## CaY4S7 in Cm
HSE06 results
calculated direct band gap: 2.37 eV
bandgap calculated with spin–orbit coupling (SOC): 1.94 eV

## orthorhombic CaCrF5 in No. 71
HSE06 results
calculated direct band gap: 5.30 eV

## rhombohedral CsPb2NpO6 in No. 146
HSE06 results
calculated direct band gap: 2.38 eV
bandgap calculated with spin–orbit coupling (SOC): 1.98 eV
calculated minimum vertical band gap in the presence of SOC: 2.03 eV

## orthorhombic LiCaBi in No. 62
HSE06 results
calculated direct band gap: 1.04 eV
bandgap calculated with spin–orbit coupling (SOC): 0.47 eV
calculated minimum vertical band gap in the presence of SOC: 0.47 eV

## monoclinic LiGaBr3 in No. 11
HSE06 results
calculated direct band gap: 4.22 eV
bandgap calculated with spin–orbit coupling (SOC): 4.17 eV

## monoclinic KBeVTe3 in No. 11
r²SCAN+rVV10 results
calculated direct band gap: 0.61 eV
bandgap calculated with spin–orbit coupling (SOC): 0.16 eV

## trigonal CsTc(SO4)2 in No. 147
HSE06 results
calculated direct band gap: 2.36 eV

## monoclinic Ca4CeN4 in No. 12
r2SCAN results
calculated direct band gap: 0.81 eV

## monoclinic Ag2HgGeF8 in No. 10
r2SCAN results
calculated direct band gap: 1.35 eV
bandgap calculated with spin–orbit coupling (SOC): 1.31 eV

## rhombohedral Cs3Au3Bi2 in No. 166
HSE06 results
calculated direct band gap: 1.76 eV
bandgap calculated with spin–orbit coupling (SOC): 1.31 eV
calculated minimum vertical band gap in the presence of SOC: 1.78 eV

## orthorhombic SrTbCuSe3 in No. 63
HSE06 results
remark: 4f levels left out
calculated direct band gap: 2.10 eV

## monoclinic ScTaO4 in No. 14
HSE06 results
calculated direct band gap: 4.21 eV
bandgap calculated with spin–orbit coupling (SOC): 4.20 eV
calculated minimum vertical band gap in the presence of SOC: 4.20 eV

## monoclinic Na2CaHfS4 in No. 10
HSE06 results
calculated direct band gap: 2.19 eV
bandgap calculated with spin–orbit coupling (SOC): 2.18 eV
calculated minimum vertical band gap in the presence of SOC: 2.18 eV

## triclinic C9H7N3OS in No. 2
HSE06 results
calculated direct band gap: 3.10 eV
bandgap calculated with spin–orbit coupling (SOC): 3.05 eV

## inverse spinel MgIn2O4 in No. 74
GW (G₀W₀@r²SCAN) results
calculated direct band gap: 3.52 eV
QP weight at the VBM: 0.76
quasi-particle pole strength at the conduction band bottom: 0.83
bandgap calculated with spin–orbit coupling (SOC): 3.52 eV
calculated minimum vertical band gap in the presence of SOC: 3.52 eV

## LiPb2BrCl4 in C2/m
r²SCAN+rVV10 results
calculated direct band gap: 3.69 eV
bandgap calculated with spin–orbit coupling (SOC): 2.80 eV

## monoclinic Na3Sc2RuO6 in No. 12
HSE06 results
calculated direct band gap: 2.17 eV

## monoclinic AgCrHfS4 in No. 3
r2SCAN results
calculated direct band gap: 1.49 eV
bandgap calculated with spin–orbit coupling (SOC): 1.28 eV

## monoclinic Na2TiO3 in No. 15
HSE06 results
calculated direct band gap: 5.51 eV
bandgap calculated with spin–orbit coupling (SOC): 5.40 eV

## rhombohedral BaMg2(PO4)2 in No. 148
HSE06 results
calculated direct band gap: 7.48 eV
bandgap calculated with spin–orbit coupling (SOC): 7.46 eV

## rhombohedral CdInAsS in No. 160
HSE06 results
calculated direct band gap: 0.92 eV
bandgap calculated with spin–orbit coupling (SOC): 0.79 eV
calculated minimum vertical band gap in the presence of SOC: 0.79 eV

## hexagonal Tl3BO3 in No. 176
HSE06 results
calculated direct band gap: 2.23 eV
bandgap calculated with spin–orbit coupling (SOC): 2.07 eV
calculated minimum vertical band gap in the presence of SOC: 2.21 eV

## rhombohedral La3ScS6 in No. 148
HSE06 results
calculated direct band gap: 3.57 eV
bandgap calculated with spin–orbit coupling (SOC): 3.48 eV

## orthorhombic Ca(OH)F in No. 31
HSE06 results
calculated direct band gap: 6.94 eV
bandgap calculated with spin–orbit coupling (SOC): 6.94 eV